First-principles data

formula & space group & case & functional & remark & lowest Γ-point phonon frequency excluding acoustic modes (imaginary reported as negative) [cm^-1] \\
\hline
YbMn2SbBi & P3m1, trigonal & - & MACE-MPA-0 (machine-learned potential) & - & 54.15 \\
antiferrodistortive strontium titanium oxide & - & ε = +2% along [001], all other strain components zero & DFT (r2SCAN) & - & -196.9 \\
hcp Mg & P63/mmc & -3.6% biaxial strain in the (11-20) plane, other dimensions held & MACE-MPA-0 (machine-learned potential) & - & 129.5 \\
cubic Bi$_3$La$_4$Sb & Pm$\bar{3}$m & - & AM05 & doubtful: the k-mesh, or the interpolation on it, may be too coarse & 47.28 \\
orthorhombic Hg$_3$PSb & Pmm2 & - & PET-MAD-S 1.6 (machine-learned potential) & - & -53.23 \\
Bi2Te3 & R-3m & - & PBE+D3 & - & 40.28 \\
Dion–Jacobson layered perovskite Ca$_2$CsNb$_3$O$_{10}$ & P4/mmm & - & DFT (r2SCAN) & - & -129.1 \\
trigonal AsBrHgZn & P3m1 & - & SevenNet-l3i5 (machine-learned potential) & - & 29.76 \\
cubic Cd$_3$Pd & Pm$\bar{3}$m & - & DFT (PBEsol) & - & 97.23 \\
monoclinic GeNiPtSi & Pm & - & MACE-MPA-0 (machine-learned potential) & - & 77.93 \\
trigonal C$_6$Cr$_2$NbTa$_3$ & P3 & - & SevenNet-0 (machine-learned potential) & - & 78.06 \\
HfNI & - & sheet & DFT (PBEsol) & - & 61.95 \\
orthorhombic TaW & Cmmm & uniaxial [010] strain of -3% & DFT (r2SCAN) & - & 134.6 \\
cubic B$_4$NP$_3$ & P$\bar{4}$3m & - & DFT (LDA) & - & 337.3 \\
GaAlNSb & Pmm2 & - & DFT (PBEsol) & - & 99.10 \\
hexagonal NbP (niobium monophosphide) & P$\bar{6}$m2 & - & DFT (PBEsol) & - & 341.7 \\
A15 AuTa$_3$ & Pm$\bar{3}$n & - & EAM (force field) & - & 64.41 \\
β-anhydrous magnesium chloride & P$\bar{3}$m1 & biaxial ε$_∥$ = +0.5%, (0001) plane & PBEsol+D3(BJ) & - & 171.9 \\
trigonal ClILi$_2$ & P3m1 & - & DFT (PBEsol) & - & 53.93 \\
rhombohedral S$_3$Te$_2$Zn$_5$ & R3m & - & Stillinger-Weber (force field) & - & 41.68 \\
tetragonal MoO$_6$W & P4/mmm & external pressure of 9 GPa & DFT (PBE) & - & -377.3 \\
CaF2-type cobalt disilicide & - & biaxial ε$_∥$ = +0.75%, (001) plane & DFT (PBEsol) & - & 331.6 \\
delta-tungsten mononitride & - & - & SevenNet-0 (machine-learned potential) & - & 303.3 \\
BaSr2MgSn2O8 & P-3m1 & - & SevenNet-0+D3(BJ) (machine-learned potential) & - & -140.4 \\